First-principles data

Formula; Symmetry; System; Theory; Remark; Result
Al2AsBi; P-4m2; -; GGA-PBEsol; -; "D_calc 5.176 g cm⁻³; average nearest-neighbor distance 2.560 Å; length of lattice vector a 4.243 Å; c lattice constant 6.022 Å; average bond length from As to its 4 closest atoms 2.516 Å"
Ag2CuAuPd2Sn2; Pm, no. 6; periodic 1/1 multilayer; GGA-PBE; -; electronic DOS in a window of about ±0.4 eV centered on the Fermi energy 0.350 states/eV per atom
MoSSe; -; sheet; GGA-PBE; doubtful; ionization potential 6.01 eV
InBAl2Sb2P2; Pmm2, no. 25; -; MACE-MPA-0 (machine-learned potential); -; bulk modulus B 71 GPa
Hf4CN; Cmmm, no. 65; periodic 1/1 multilayer; GGA-PBE; -; formation enthalpy -0.97 eV/atom
SnSTe; -; sheet, bilayer, 180° twist, Te on top of S; r2SCAN+rVV10; -; "electronic DOS in a window of about ±0.2 eV centered on the Fermi energy 0.298 states/eV per atom; bilayer binding energy 0.170 J/m2"
HfCd2; Fd-3m, no. 227; -; PET-OMat-S (machine-learned potential); -; average volume per atom 21.3 Å³/atom
AgPd; P3m1, no. 156; periodic 2/2 multilayer; GGA-PBE; doubtful; electronic DOS in a window of about ±0.4 eV centered on the Fermi energy 0.730 states/eV per atom
MoS2; -; sheet, bilayer, 180° twist, S on top of Mo; vdW-DF-cx; -; bilayer binding energy 0.457 J/m2
TiNiGe half-Heusler; -; -; PET-OMat-S (machine-learned potential); -; average volume per atom 15.1 Å³/atom
ScGaS3; -; sheet; HSE; doubtful; ionization potential 5.52 eV
Pb2GeSn; P-4m2, no. 115; -; GGA-PBEsol; -; electronic DOS in a window of about ±0.4 eV centered on the Fermi energy 0.222 states/eV per atom
half-Heusler ZrNiGe; -; -; DFT-LDA; -; calculated band gap Eg 0.71 eV
WTe2; -; sheet, two layers, turned 180°, Te over a hollow; SCAN; -; CBM depth below vacuum 3.61 eV
Cd3STeSe; Pmm2, no. 25; periodic 1/1 multilayer; GGA-PBEsol; -; formation enthalpy -0.50 eV/atom
TaVCo6; Cmme, no. 67; periodic 2/2 multilayer; MACE-MPA-0 (machine-learned potential); -; bulk modulus B 210 GPa
PdCuSn2; Pmma, no. 51; -; GGA-PBE; -; "D_calc 8.412 g cm⁻³; average nearest-neighbor distance 2.727 Å; length of lattice vector a 5.452 Å; unit-cell parameter b 4.128 Å; c lattice constant 7.147 Å; average bond length from Pd to its 8 closest atoms 2.752 Å"
Sr4TeSe3; Pm-3m, no. 221; -; PET-OMat-S (machine-learned potential); -; bulk modulus B 39 GPa
CdZn3SeSTe2; P3m1; 1 + 1 superlattice; DFT-LDA; -; calculated band gap Eg 0.00 eV
SnSb2Te4; -; sheet, bilayer, 180° twist, Te on top of Sb; DFT-LDA; doubtful; CBM depth below vacuum 4.59 eV
SnS2; -; sheet, two layers, parallel, S over a deeper S; HSEsol; -; CBM depth below vacuum 5.08 eV
Ni2PtSi; Pmm2, no. 25; -; PET-OMat-S (machine-learned potential); -; formation enthalpy -0.34 eV/atom
SnGeSeS; Pm, no. 6; periodic 2/2 multilayer; revPBE; -; calculated band gap Eg 0.64 eV
BiRuO3; R3c, no. 161; -; SevenNet-0 (machine-learned potential); doubtful: it relaxed to a cell whose proportions differ from the given one's by over 8%; "isotropic shear modulus μ (Hill approximation) 26.53 GPa; Hill Young's modulus EH 73.93 GPa; C11 179.2 GPa; C12 134.5 GPa; C13 94.48 GPa; C33 110.4 GPa"